{"formula": "ScNi₅Ga₇", "sg": "Imm2", "case": "Si incorporated on the Ga sublattice (next to 7 Ga, 6 Ni and 1 Sc), dopant: Si, 7.14%", "xc": "HISS", "remark": "doubtful: the average over energy may be far from the value at the Fermi level itself, and can even change the other way", "density of states within about 0.4 eV of the Fermi level [states/eV per atom]": 0.302}
{"formula": "NbW₃S₆Se₂", "sg": "Imm2", "case": "neutral W vacancy (next to 3 S and 3 Se), calculated in a cell of 24 atoms", "xc": "rev-vdW-DF2", "density of states within about 0.4 eV of the Fermi level [states/eV per atom]": 0.396}
{"formula": "Ca₂YCu₂", "sg": "P4/mbm", "case": "Co incorporated on the Cu sublattice, substitution level 1/12", "xc": "HSE12s", "density of states within about 0.4 eV of the Fermi level [states/eV per atom]": 0.615}
{"formula": "beta-W-type Nb₃In", "case": "Au incorporated on the Nb sublattice, substitution level 1/24", "xc": "HISS", "density of states within about 0.4 eV of the Fermi level [states/eV per atom]": 0.723}
{"formula": "Sr₃Mg₂", "sg": "P4/mbm", "case": "Zr incorporated on the Sr sublattice (4-fold site), substitution level 1/18", "xc": "DFT-r2SCAN", "density of states within about 0.4 eV of the Fermi level [states/eV per atom]": 1.025}
{"formula": "Sr₂MgRhO₆", "sg": "R-3", "case": "Cl incorporated on the O sublattice, substitution level 1/18", "xc": "OFR2", "remark": "not the ground state", "density of states within about 0.4 eV of the Fermi level [states/eV per atom]": 0.350, "spin polarisation near the Fermi level [%]": -42.37, "net spin moment of the cell [μB]": 7.992, "largest spin moment on one atom [μB]": 1.274}
{"formula": "TaMoCuAl₈", "sg": "Cm", "case": "neutral Cu-on-Al antisite (next to 7 Al, 3 Cu and 2 Mo), calculated in a cell of 33 atoms", "xc": "r²SCAN+SOC", "remark": "doubtful: the average over energy may be far from the value at the Fermi level itself, and can even change the other way", "density of states within about 0.4 eV of the Fermi level [states/eV per atom]": 0.248}
{"formula": "CuAl7", "sg": "P4/mmm", "case": "neutral Cu-on-Al antisite (site 4 of 4), 32-atom cell", "xc": "DFT-r2SCAN", "density of states within about 0.4 eV of the Fermi level [states/eV per atom]": 0.342}
{"formula": "RhPd2Pt6", "sg": "Immm", "xc": "DFT-PBEsol", "density of states within about 0.4 eV of the Fermi level [states/eV per atom]": 1.604, "energy of mixing from RhPt8 and RhPd8 in the I4/mmm structure [meV/atom]": -15.96}
{"formula": "TiNi2Si2", "sg": "I4/mmm", "xc": "SCAN+rVV10", "density of states within about 0.4 eV of the Fermi level [states/eV per atom]": 0.651}
{"formula": "A15 Nb₃Ir", "case": "Pb incorporated on the Ir sublattice, substitution level 1/8", "xc": "optB88-vdW", "density of states within about 0.4 eV of the Fermi level [states/eV per atom]": 0.845}
{"formula": "TiCo₄Al₃", "sg": "I4/mmm", "xc": "DFT-r2SCAN", "density of states within about 0.4 eV of the Fermi level [states/eV per atom]": 0.421, "spin polarisation near the Fermi level [%]": 57.84, "largest spin moment on one atom [μB]": 0.506}